DFT results

surface reaction CH3C(O)CHC(CH2)O* + O* ⟶ CH2C(O)CHC(CH2)O* + OH* on the Rh(100) slab by r2SCAN+rVV10//rev-vdW-DF2 (remark: the same calculation in rev-vdW-DF2 missed its lab check; a lower path, on which other bonds change too, may exist) → barrier height from the separately adsorbed reactants 1.01 eV